cristobalite-like BPO4, neutral V_O defect, 30-atom cell, from the pure elements by LDA (remark: doubtful: it includes the strain energy of another functional's geometry) => formation energy 4.96 eV
Ga5Al3As8 [No. 156], neutral Ga_Al defect (site 3 of 3), 48-atom cell, from the pure elements by PBE+D3 (remark: doubtful: it includes the strain energy of another functional's geometry) => formation energy 0.28 eV
Sc2InN3 [No. 71], neutral V_N defect (site 1 of 2), under +2.4% of biaxial strain in the (001) plane ({110} on the underlying cubic axes), 30-atom cell, from the pure elements by PBE (remark: doubtful: it includes the strain energy of another functional's geometry) => formation energy 2.92 eV
NaScZn4As4 [No. 2], neutral Zn_As defect (next to 1 Na, 2 Sc and 4 Zn), 30-atom cell, from the pure elements by PBEsol (remark: doubtful) => formation energy 2.00 eV
Hf2Ti3CN4 [No. 166], neutral V_Ti defect (site 2 of 2), 40-atom cell, from the pure elements by optB88-vdW (remark: doubtful: it includes the strain energy of another functional's geometry) => formation energy 3.73 eV
In2Ga4AsSb5 [Pm], neutral Ga vacancy (site 2 of 4), 24-atom cell, from the pure elements by LDA (remark: doubtful: it includes the strain energy of another functional's geometry) => formation energy 2.48 eV
Ga2Al2P3As [No. 38], neutral V_As defect, 32-atom cell, from the pure elements by PBEsol => formation energy 3.28 eV
InGaPAs [No. 160], neutral In_As defect, 28-atom cell, from the pure elements by PBEsol (remark: doubtful: it includes the strain energy of another functional's geometry) => formation energy 2.32 eV
Mg4Zn3O7 [No. 12], neutral V_Zn defect (site 2 of 2), 56-atom cell, from the pure elements by MACE-MPA-0 (machine-learned potential) => formation energy 1.76 eV
InGa3Se2S2 [No. 156], neutral V_In defect, 32-atom cell, from the pure elements by MACE-MPA-0+D3(BJ) (machine-learned potential) => formation energy 2.26 eV
HfGe5N8 [No. 82], neutral H_i defect, 28-atom cell, from the pure elements by PBE (remark: doubtful: it includes the strain energy of another functional's geometry) => formation energy 0.91 eV
TaNbCN [P3m1], neutral N interstitial, 36-atom cell, from the pure elements by PBE (remark: doubtful: it includes the strain energy of another functional's geometry) => formation energy 2.19 eV
Ga4P3As [No. 115], neutral V_P defect (site 2 of 2), 32-atom cell, from the pure elements by PET-OMat-S (machine-learned potential) => formation energy 3.11 eV
half-Heusler YAuPb, neutral V_Au defect, 24-atom cell, from the pure elements by PET-MAD-S 1.6 (machine-learned potential) => formation energy 1.21 eV
GaScN2 [No. 115], neutral V_N defect, 32-atom cell, from the pure elements by SevenNet-0 (machine-learned potential) => formation energy 3.38 eV
SiGe [No. 8], neutral V_Si defect (site 6 of 6), 36-atom cell, Ge-rich by PBE => formation energy 3.28 eV
Ga4C3 [R-3m], neutral C vacancy (6-fold site), 28-atom cell, C-rich by PBE+D3(BJ) (remark: doubtful: it includes the strain energy of another functional's geometry) => formation energy 0.15 eV
Ge2STe [No. 8], neutral Te_i defect, 36-atom cell, from the pure elements by PBEsol (remark: doubtful: it includes the strain energy of another functional's geometry) => formation energy 1.23 eV
Y3Pd4 [No. 148], neutral Y_Pd defect (site 2 of 3), 28-atom cell, Pd-rich by SevenNet-l3i5 (machine-learned potential) => formation energy 3.23 eV
Fe3CoB2 [No. 42], neutral V_Fe defect (next to 4 B, 3 Co and 8 Fe), under +1.6% of biaxial strain in the (010) plane ({110} on the underlying tetragonal axes), 24-atom cell, from the pure elements by MACE-MPA-0 (machine-learned potential) => formation energy 2.00 eV
GaAlAsSb [Pm], neutral As vacancy (site 2 of 2), 32-atom cell, from the pure elements by PBEsol => formation energy 3.10 eV
Ga2AsBi [C222], neutral Ga interstitial, under -1.5% of biaxial strain in the (110) plane (on the ordered crystal's own axes), 32-atom cell, from the pure elements by PBE (remark: doubtful) => formation energy 1.09 eV
cubic perovskite SrTiO3, neutral V_Sr defect, 40-atom cell, from the pure elements by WC (remark: doubtful: it includes the strain energy of another functional's geometry) => formation energy 8.78 eV
AlIn3P2As2 [No. 6], neutral Al_In defect (site 3 of 3), 32-atom cell, from the pure elements by PET-OMat-S (machine-learned potential) => formation energy -0.56 eV
α-Pt2Si, neutral V_Pt defect, 24-atom cell, Si-rich by MACE-MPA-0 (machine-learned potential) (remark: doubtful) => formation energy 0.44 eV
SnGeSb4Te8 [No. 2], neutral V_Sb defect (site 1 of 2), 28-atom cell, from the pure elements by PBE (remark: doubtful: it includes the strain energy of another functional's geometry) => formation energy 0.16 eV
Nb2CO [No. 166], neutral N_i defect, 28-atom cell, from the pure elements by PBEsol => formation energy -0.33 eV
Sc2MnSe4 [Fd-3m], neutral Sc vacancy, 28-atom cell, from the pure elements by SevenNet-l3i5 (machine-learned potential) => formation energy 5.91 eV
MoGaAs [No. 42], neutral V_Mo defect, under +0.8% of biaxial strain in the (110) plane, 27-atom cell, from the pure elements by PBEsol => formation energy 1.94 eV
C49 HfSi2 [Cmcm], neutral Si vacancy (next to 6 Hf and 2 Si), 30-atom cell, Si-rich by PBEsol => formation energy 1.05 eV
InAl4P3As2 [No. 8], neutral Al_As defect (site 1 of 2), 30-atom cell, from the pure elements by SCAN (remark: doubtful: it includes the strain energy of another functional's geometry) => formation energy 4.05 eV
InTe, neutral Te vacancy in a sheet, 36-atom cell, Te-rich by r2SCAN (remark: doubtful: it includes the strain energy of another functional's geometry) => formation energy 2.26 eV